Calculations on the reaction PtSi(s) + Pt(CH3)2(cod)(g) → Pt2Si(s) + 11/2 C(s) + 9/2 CH4(g) (cod: 1,5-cyclooctadiene) with optB88-vdW//rev-vdW-DF2 (remark: this method missed its lab check, putting depositions too far uphill) yield a ZPE-uncorrected reaction energy (electronic energies only) of -5.32 eV, a reaction Gibbs energy at 200 °C with all gaseous species at partial pressures of 1 bar of -7.75 eV, a reaction Gibbs energy at 300 °C with all gaseous species at partial pressures of 1 bar of -8.21 eV and a reaction Gibbs energy at 400 °C with all gaseous species at partial pressures of 1 bar of -8.64 eV.